Calculated properties

Compound & Space group & System & Method & Remark & Result \\
\hline
GaAl2PAs2 & Immm, orthorhombic & - & PET-OMAD-S (machine-learned potential) & without LO-TO splitting & top zone-centre optical mode 288 cm-1 \\
monoclinic zirconium oxide & P21/c, monoclinic & bismuth at the zirconium position (Bi(Zr)), 1 in 16 & DFT-LDA & - & M_tot per cell 0.991 μB; max. atomic spin moment ms 0.178 μB \\